According to r²SCAN, the Nᵢ defect in alpha-quartz SiO₂ (P3₂21, no. 154) (spin magnetic moments of 1 and 0 μB in charge states -2 and -3, respectively, metastable in charge state -2) (remark: one charge is never the lowest (negative U); an unsure charge correction; the carrier moves to other atoms on the way, and a lower barrier may exist; one vibration describes it poorly; such barriers missed their lab check, and real ones can be far lower) has a ΔEb for h⁺ capture (Marcus), initial charge state -3 of 1.01 eV.
At the HSE06 on r2SCAN geometries level, an O atom (bonded to 2 In and 1 Ga; to 3 In and 1 Ga without the defect; 2.69 Å from the defect) at an O vacancy holding two H (charge 0; as two H on metals; the missing O was bonded to 2 In and 1 Ga; nearest metals Ga at 1.9 Å, In at 2.3 Å, In at 2.3 Å, In at 3.5 Å and Zn at 4.0 Å) in a-InGaZnO₄ at a low density of 4.75 g/cm³ (remark: such values missed their lab check; a learned potential made the glass) shows a C_Q (e²qQ/h) of ¹⁷O of 4.58 MHz.